DFT results

Formula  Space group  measured  Theory  Result
SrAgGe  P6₃/mmc, #194  -  r2SCAN+rVV10  density 5.88 g/cm³; energy above competing phases 53 meV/atom; cohesive energy 3.51 eV/atom; states at Fermi level 0.52 per eV per atom
platinous bromide  Pnnm, #58  PtBr2 (phase not stated): density 6.65 g/cm³ (298 K)  rev-vdW-DF2  density 7.37 g/cm³; energy above competing phases 78 meV/atom
rhombohedral K2Sn2O3  R-3m  density 3.98 g/cm³ (rhombohedral)  DFT (r2SCAN)  density 4.05 g/cm³; energy above competing phases 5 meV/atom; cohesive energy 3.98 eV/atom
MoSi2-type Zr₂Cu  -  -  r2SCAN+rVV10  density 7.12 g/cm³; energy above competing phases -22 meV/atom; cohesive energy 5.49 eV/atom; states at Fermi level 0.52 per eV per atom
Y2CI  P63/mmc  -  DFT-PBE  density 5.79 g/cm³; energy above competing phases -42 meV/atom; cohesive energy 5.17 eV/atom; states at Fermi level 0.58 per eV per atom
KGe₃P₃  Pmc2₁, #26  -  r2SCAN+rVV10  density 3.30 g/cm³; energy above competing phases 9 meV/atom; cohesive energy 3.64 eV/atom
Ag2HgBr4  P-42m  -  DFT (r2SCAN)  density 5.42 g/cm³; energy above competing phases 34 meV/atom; cohesive energy 2.12 eV/atom
CaPdN  P4/mmm, #123  -  r2SCAN+rVV10  density 5.16 g/cm³; energy above competing phases 349 meV/atom; cohesive energy 4.18 eV/atom; states at Fermi level 0.55 per eV per atom